{"compound": "uncovered In0.5Ga0.5As (110) crystal face", "system": "etch step CH3Cl(g) → CH3 (on 1 As) + Cl (on 1 In) (CH3Cl breaking its C-Cl bond), 1.46 nm² slab model", "method": "r2SCAN+rVV10", "remark": "the alloy is an ordered stand-in; charges from the smooth valence density", "total Bader charge of the atoms that came from the gas (at the transition state) [e]": -0.21, "total Bader charge of the atoms that came from the gas (with the products adsorbed) [e]": -0.79}
{"compound": "clean (10-10) surface of AlN", "system": "reaction AsH3(g) → AsH2* + H* (dissociative adsorption; AsH2 goes to the Al atom and H to the N atom) at two top atoms that face each other across a trough (bare Al and bare N), lateral cell size 1.23 nm²", "method": "r2SCAN+rVV10", "remark": "charges from the smooth valence density", "total Bader charge of the atoms that came from the gas (at the transition state) [e]": -0.07, "total Bader charge of the atoms that came from the gas (with the products adsorbed) [e]": -0.26}
{"compound": "amorphous SiO2 with 4.1 OH per nm²", "system": "etch step (*O)3SiF + CF2(g) → (*O)2SiF-CF2-*O (CF2 inserting into the Si-O back bond), at a site with one Si that starts bonded to F at 1.58, O at 1.60, O at 1.61 and O at 1.63 Å, whose 1.60 Å bond breaks, 1.45 nm² cell", "method": "r2SCAN+rVV10", "remark": "one patch of a glass that a learned potential made; one site of one small amorphous model; the reference surface relaxed to a lower form; the surface is metastable, as it has a lower form; charges from the smooth valence density", "total Bader charge of the atoms that came from the gas (at the transition state) [e]": -0.09, "total Bader charge of the atoms that came from the gas (with the products adsorbed) [e]": -0.13}